DFT (r2SCAN) gives gold-197 Mössbauer spectra of Au2Be in I4/mmm a quadrupole splitting (QS) at the Au site of 0.23 mm/s, a Vzz at the Au nucleus of 2.14 ×10²¹ V/m² and a (Vxx − Vyy)/Vzz at the Au site of 0.00. DFT (r2SCAN) predicts that the 193Ir Mössbauer spectrum of CaIrPtGe2 in P4/nmm has a quadrupole splitting (QS) at the Ir site of 1.86 mm/s, a Vzz at the Ir nucleus of 12.1 ×10²¹ V/m² and a (Vxx − Vyy)/Vzz at the Ir site of 0.00. DFT (r2SCAN) predicts that MgMnGeO4 in Imma has a Néel temperature TN of 60 K, a T_ord (mean field) of 137 K, a Weiss constant θ of -156 K, a magnon bandwidth W of 15 meV, a speed of the fastest magnons of 6.8 km s⁻¹ and a smallest spin wave velocity of 1.7 km s⁻¹. r2SCAN with HSE06 band edges predicts that interstitial O in Ba3Sc4O9 in R-3m (remark: further charges may be stable) has a (0/2−) level relative to the valence band maximum of 1.76 eV and a (0/2−) level's depth below the conduction band minimum of 3.20 eV. r2SCAN+rVV10 gives zinc hexathiohypodiphosphate in C2/m a square root of the a-axis mean-square displacement of S at 298 K of 0.096 Å, a square root of the b-axis mean-square displacement of S at 298 K of 0.096 Å and a r.m.s. amplitude of thermal vibration of S along the c-axis at T = 298 K of 0.119 Å. hybrid DFT (HSE06) gives Cs2Sc7CCl18 in R-3 a theoretical band gap of 0.49 eV. DFT (r2SCAN) gives Pd8Pt2Ge in C2/m a Vzz at the Pt nucleus of -5.00 ×10²¹ V/m² and a (Vxx − Vyy)/Vzz at the Pt site of 0.16. r2SCAN+SOC gives ZrFeNiAl in F-43m an orbital moment of Fe for c-axis magnetisation of 0.033 μB and a mL(Fe) with spins along the a direction of 0.035 μB. r2SCAN+SOC predicts that NiPt8Cu2 in C2/m has a magnetocrystalline anisotropy constant of 0.12 MJ/m³, a MCA energy of 0.12 meV per magnetic atom and a spin-only magnetisation of 0.13 T. r2SCAN+rVV10 gives CsAuCl2 in P63/mmc an absolute value of the nuclear quadrupole coupling constant of gold of 543 MHz and a highest nuclear quadrupole resonance frequency of gold of 272 MHz. DFT (r2SCAN) gives a neutral titanium vacancy defect in Ti2AlC MAX phase in P63/mmc (under titanium-rich conditions) (remark: ends as Al on Ti's site beside a vacancy of Al) a defect formation energy of 4.55 eV. DFT (r2SCAN) predicts that InGaO3 II has a mean αL (1300 K) of 7.7 ×10⁻⁶ K⁻¹. DFT (r2SCAN) predicts that MnRuP in Pm has a largest sphere-integrated spin magnetic moment of 3.08 μB. r2SCAN+rVV10 gives PtO2(O2) in C2/m a square root of the a-axis mean-square displacement of Pt at 298 K of 0.053 Å, a square root of the b-axis mean-square displacement of Pt at 298 K of 0.052 Å, a r.m.s. amplitude of thermal vibration of Pt along the c-axis at T = 298 K of 0.112 Å, a square root of the a-axis mean-square displacement of O at 298 K of 0.199 Å, a square root of the b-axis mean-square displacement of O at 298 K of 0.223 Å and a r.m.s. amplitude of thermal vibration of O along the c-axis at T = 298 K of 0.172 Å. r2SCAN+rVV10 predicts that BaCaPtAl in R3m has a Vzz at the Ca nucleus of 0.30 ×10²¹ V/m². DFT (r2SCAN) gives Nb2PtGa in P4/mmm a Vzz at the Pt nucleus of -22.4 ×10²¹ V/m² and a (Vxx − Vyy)/Vzz at the Pt site of 0.00. HSE06+SOC predicts that InAs0.6875Sb0.3125/In0.6875Al0.3125P0.4375Sb0.5625 on GaSb(001) has a band offset CBM(In0.6875Al0.3125P0.4375Sb0.5625) − CBM(InAs0.6875Sb0.3125) of 0.699 eV, a band offset VBM(InAs0.6875Sb0.3125) − VBM(In0.6875Al0.3125P0.4375Sb0.5625) of 0.111 eV and a theoretical Eg(InAs0.6875Sb0.3125) of 0.097 eV. DFT (r2SCAN) gives iridium-193 Mössbauer spectra of V6FeIr in Amm2 a quadrupole splitting (QS) at the Ir site of -1.41 mm/s, a Vzz at the Ir nucleus of -9.09 ×10²¹ V/m² and a (Vxx − Vyy)/Vzz at the Ir site of 0.17. r2SCAN shifted to the HSE06 gap predicts that Y3CoAlS7 in P63 has a theoretical optical absorption onset relative to Eg of 0.09 eV, a direct absorption onset at α = 10 μm⁻¹ of 2.83 eV, a direct absorption coefficient at 589 nm of 0.00 per μm and an ideal solar conversion efficiency of a 0.5 micron thick PV cell without phonon-assisted absorption of 9.1 %. r2SCAN+rVV10 predicts that HgGeSe in C2/m has a Vzz at the Hg nucleus of 12.4 ×10²¹ V/m², a (Vxx − Vyy)/Vzz at the Hg site of 0.96, an absolute value of the nuclear quadrupole coupling constant of mercury of 116 MHz and a highest nuclear quadrupole resonance frequency of mercury of 66.3 MHz. HSE06+SOC predicts that Cu2ZrTeSeS in C2/m has a 300 K thermoelectric power (TEP) without doping of 551 μV/K. G0W0 from r2SCAN predicts that rutile zinc(II) fluoride (geometry: r2SCAN) has a theoretical band gap of 8.35 eV. When ZnF2 (P42/mnm) is measured, the band gap is 7.0 eV. DFT (r2SCAN) gives La2Y3Ni2 in C2/m an absolute value of the nuclear quadrupole coupling constant of nickel of 20.1 MHz and a highest nuclear quadrupole resonance frequency of nickel of 11.2 MHz. DFT (r2SCAN) predicts that SrIrAlSi2 in I-4m2 has an absolute value of the nuclear quadrupole coupling constant of iridium of 98.2 MHz and a highest nuclear quadrupole resonance frequency of iridium of 49.1 MHz. DFT (r2SCAN) predicts that perovskite terbium orthochromite has a TN (without 4f moments) of 100 K, a mean-field ordering temperature excluding 4f moments of 139 K, a Curie–Weiss temperature excluding 4f moments of -149 K, a magnon bandwidth W of 26 meV and a speed of the fastest magnons of 8.6 km s⁻¹. r2SCAN with HSE06 band edges predicts that an aluminum substitutional on zinc in Zn2BeO3 in Imm2 (in the growth limit that most favours this defect) (remark: further charges may be stable) has an energy of defect formation with the Fermi level at the gap centre of -0.53 eV. r2SCAN+rVV10 gives Cs2RbO in C2/m a net magnetic moment μ of 0.00 μB/atom. r2SCAN+SOC predicts that YIr2O6 in P-31m has an orbital moment of O for c-axis magnetisation of 0.025 μB and an O orbital moment for magnetization along [1 −1 0] of 0.030 μB. DFT (r2SCAN) predicts that Cs3LiHg2F9 in P-3m1 has a Curie point of 105 K. hybrid DFT (HSE06) predicts that amorphous Se0.75Sb0.25 (remark: a learned potential made the glass; the network and its density may be an artifact of the potential) has a theoretical band gap (tail states excluded) of 1.957 eV. r2SCAN+rVV10 gives AuTe2Br in Cm a Vzz at the Au nucleus of 27.0 ×10²¹ V/m², a (Vxx − Vyy)/Vzz at the Au site of 0.24, an absolute value of the nuclear quadrupole coupling constant of gold of 356 MHz and a highest nuclear quadrupole resonance frequency of gold of 180 MHz. DFT (r2SCAN) predicts that BaAuF6 in P-1 has a Vzz at the Au nucleus of -24.7 ×10²¹ V/m² and a (Vxx − Vyy)/Vzz at the Au site of 0.12.